Calculated properties

When gold on the gallium site in α-GaN (atoms exchanged with reservoirs of the pure elements) is calculated with r²SCAN with HSE06 band edges (remark: not checked against measurements), the ΔHf (EF = E_VBM + Eg/2) is 6.47 eV and the equilibrium charge state for a mid-gap Fermi level is 0.00 e.

We ran rev-vdW-DF2 with HSE06 band edges on beryllium on the carbon site in 4H-SiC (2a site, 4-fold coordinated by Si, average neighbour distance 1.89 Å, with elemental reservoirs) (remark: not checked against measurements) and found that its ΔHf (EF = E_VBM + Eg/2) is 5.53 eV and its equilibrium charge state for a mid-gap Fermi level is 0.00 e.

We ran rev-vdW-DF2 with HSE06 band edges on palladium in an interstitial position in ferroelectric orthorhombic HfO2 (atoms exchanged with reservoirs of the pure elements) (remark: a lower state may be missing; not checked against measurements) and found that its ΔHf (EF = E_VBM + Eg/2) is 5.45 eV and its equilibrium charge state for a mid-gap Fermi level is 0.00 e.

We ran r²SCAN with HSE06 band edges on molybdenum in an interstitial position in cubic GaP (atoms exchanged with reservoirs of the pure elements) (remark: a lower state may be missing; not checked against measurements) and found that its ΔHf (EF = E_VBM + Eg/2) is 3.65 eV and its equilibrium charge state for a mid-gap Fermi level is 0.00 e.

We ran r²SCAN with HSE06 band edges on lithium on the zirconium site in tetragonal ZrO2 (under the most favourable growth conditions for the dopant, Δμ_Li = -2.75 eV and Δμ_Zr = -8.96 eV relative to the elemental phases) (remark: not checked against measurements) and found that its ΔHf (EF = E_VBM + Eg/2) is 0.56 eV.

When zinc on the cerium site in cubic CeO2 (atoms exchanged with reservoirs of the pure elements) is calculated with rev-vdW-DF2 with HSE06 band edges (remark: not checked against measurements), the ΔHf (EF = E_VBM + Eg/2) is 9.62 eV and the equilibrium charge state for a mid-gap Fermi level is -2 e.

We ran rev-vdW-DF2 with HSE06 band edges on copper on the gallium site in CuAu-ordered Ga0.5Al0.5As [P-4m2, tetragonal] (ordered compound, μi set to the pure elements) (remark: not checked against measurements) and found that its ΔHf (EF = E_VBM + Eg/2) is 1.58 eV and its equilibrium charge state for a mid-gap Fermi level is -2 e.

We ran HSE06 hybrid DFT on hafnium on the tungsten site in 2H-WS2 [P6_3/mmc, hexagonal] (atoms exchanged with reservoirs of the pure elements) (remark: a hybrid suits this metal reservoir poorly; not checked against measurements) and found that its ΔHf (EF = E_VBM + Eg/2) is -1.32 eV, its equilibrium charge state for a mid-gap Fermi level is -2 e, its formation energy at the VBM for charge state 0 is -0.73 eV, its formation energy at the VBM for charge state -1 is -0.51 eV and its formation energy at the VBM for charge state -2 is 0.27 eV.

We ran HSE06 hybrid DFT on Si on O's site in Cu2O [Pn-3m] (with the pure elements as reservoirs) (remark: not checked against measurements) and found that its ΔHf (EF = E_VBM + Eg/2) is 4.56 eV, its equilibrium charge state for a mid-gap Fermi level is -1 e, its formation energy at the VBM for charge state +1 is 4.04 eV, its formation energy at the VBM for charge state 0 is 4.65 eV, its formation energy at the VBM for charge state -1 is 5.58 eV and its formation energy at the VBM for charge state -2 is 7.14 eV.

When germanium on the zirconium site in ordered Hf0.5Zr0.5O2 [P-1, triclinic] (ordered compound, μi set to the pure elements) is calculated with rev-vdW-DF2 with HSE06 band edges (remark: not checked against measurements), the ΔHf (EF = E_VBM + Eg/2) is 6.75 eV and the equilibrium charge state for a mid-gap Fermi level is 0.00 e.

When yttrium on the beryllium site in bromellite (BeO) (atoms exchanged with reservoirs of the pure elements) is calculated with rev-vdW-DF2 with HSE06 band edges (remark: not checked against measurements), the ΔHf (EF = E_VBM + Eg/2) is 3.95 eV and the equilibrium charge state for a mid-gap Fermi level is 1 e.

When lanthanum on the tantalum site in B-Ta2O5 [C2/c, monoclinic] (atoms exchanged with reservoirs of the pure elements) is calculated with HSE06 hybrid DFT (remark: a hybrid suits this metal reservoir poorly; not checked against measurements), the ΔHf (EF = E_VBM + Eg/2) is 2.38 eV, the equilibrium charge state for a mid-gap Fermi level is -2 e, the formation energy at the VBM for charge state +4 is -0.31 eV, the formation energy at the VBM for charge state +2 is 1.19 eV, the formation energy at the VBM for charge state 0 is 3.73 eV and the formation energy at the VBM for charge state -2 is 7.14 eV.

When Zn on Cd's site in wurtzite CdSe [P63mc] (with the pure elements as reservoirs) is calculated with rev-vdW-DF2 with HSE06 band edges (remark: not checked against measurements), the ΔHf (EF = E_VBM + Eg/2) is -0.24 eV and the equilibrium charge state for a mid-gap Fermi level is 0.00 e.

When tungsten in an interstitial position in sphalerite ZnTe (optimal growth conditions for doping, W at 0 eV on a chemical-potential scale where the pure element is 0) is calculated with r²SCAN+rVV10 with HSE06 band edges (remark: a lower state may be missing; not checked against measurements), the ΔHf (EF = E_VBM + Eg/2) is 5.45 eV.

We ran HSE06 hybrid DFT on gold on the silicon site in Si2ON2 [Cmc2_1, orthorhombic] (atoms exchanged with reservoirs of the pure elements) (remark: not checked against measurements) and found that its ΔHf (EF = E_VBM + Eg/2) is 9.75 eV, its equilibrium charge state for a mid-gap Fermi level is -2 e, its formation energy at the VBM for charge state +1 is 10.96 eV, its formation energy at the VBM for charge state 0 is 11.34 eV, its formation energy at the VBM for charge state -1 is 13.12 eV and its formation energy at the VBM for charge state -2 is 16.35 eV.

We ran rev-vdW-DF2 with HSE06 band edges on F on O's site in wurtzite ZnO [P63mc] (with the pure elements as reservoirs) (remark: not checked against measurements) and found that its ΔHf (EF = E_VBM + Eg/2) is -1.29 eV and its equilibrium charge state for a mid-gap Fermi level is 1 e.

We ran HSE06 hybrid DFT on rhenium on the silicon site in α-Si3N4 (6c site, 4 nitrogen neighbours, average distance 1.74 Å, chemical potentials fixed at the pure-element values) (remark: a hybrid suits this metal reservoir poorly; not checked against measurements) and found that its ΔHf (EF = E_VBM + Eg/2) is 5.64 eV, its equilibrium charge state for a mid-gap Fermi level is 0.00 e, its formation energy at the VBM for charge state +2 is 2.69 eV, its formation energy at the VBM for charge state +1 is 3.22 eV, its formation energy at the VBM for charge state 0 is 5.64 eV and its formation energy at the VBM for charge state -1 is 9.24 eV.

We ran HSE06 hybrid DFT on yttrium on a lattice site in c-Si (atoms exchanged with reservoirs of the pure elements) (remark: a hybrid suits this metal reservoir poorly; not checked against measurements) and found that its ΔHf (EF = E_VBM + Eg/2) is 2.50 eV, its equilibrium charge state for a mid-gap Fermi level is -1 e and its formation energy at the VBM for charge state -1 is 3.07 eV.

When S on Si's site in β-MoSi2 [P6222] (with the pure elements as reservoirs) is calculated with r²SCAN with HSE06 band edges (remark: an unsure finite-size correction; not checked against measurements), the ΔHf (EF = E_VBM + Eg/2) is 2.74 eV and the equilibrium charge state for a mid-gap Fermi level is 0.00 e.

When magnesium on the aluminum site in yttrium aluminum garnet (Y3Al5O12) (16a site, 6-fold coordinated by O, average neighbour distance 1.92 Å, with elemental reservoirs) is calculated with r²SCAN with HSE06 band edges (remark: not checked against measurements), the ΔHf (EF = E_VBM + Eg/2) is 1.92 eV and the equilibrium charge state for a mid-gap Fermi level is -1 e.

When chromium in an interstitial position in zinc-blende GaAs (atoms exchanged with reservoirs of the pure elements) is calculated with rev-vdW-DF2 with HSE06 band edges (remark: a lower state may be missing; not checked against measurements), the ΔHf (EF = E_VBM + Eg/2) is 2.40 eV and the equilibrium charge state for a mid-gap Fermi level is 1 e.

When aluminum on the arsenic site in monoclinic As2Te3 (Wyckoff position 4i, 6-fold coordinated by Te at 2.88 Å on average, Δμi = 0 for all elements (elemental references)) is calculated with r²SCAN+rVV10 with HSE06 band edges (remark: not checked against measurements), the ΔHf (EF = E_VBM + Eg/2) is -1.21 eV and the equilibrium charge state for a mid-gap Fermi level is 0.00 e.

We ran rev-vdW-DF2 with HSE06 band edges on hydrogen in an interstitial position in As2Se3 [C2/m, monoclinic] (atoms exchanged with reservoirs of the pure elements) (remark: a lower state may be missing; not checked against measurements) and found that its ΔHf (EF = E_VBM + Eg/2) is 0.58 eV and its equilibrium charge state for a mid-gap Fermi level is 1 e.

When nickel in an interstitial position in YAl3N4 [Cm, monoclinic] (ordered compound, μi set to the pure elements) is calculated with HSE06 hybrid DFT (remark: a lower state may be missing; a hybrid suits this metal reservoir poorly; not checked against measurements), the ΔHf (EF = E_VBM + Eg/2) is 1.07 eV, the equilibrium charge state for a mid-gap Fermi level is 1 e, the formation energy at the VBM for charge state +2 is -1.81 eV, the formation energy at the VBM for charge state +1 is -0.80 eV and the formation energy at the VBM for charge state 0 is 1.46 eV.